interstitial S at an asymmetric Σ75 (3 4̄ 0)/(2 1̄1 10) GB in fcc Cu, 52.2°, MLIP stability rank 33/62 (rank 1 most stable), solute coverage 1.04 atoms/nm² by DFT (PBEsol) (remark: not checked against measurements; the solute changed the boundary's structure) → segregation energy from its most stable site in bulk Cu (negative if bound) -0.42 eV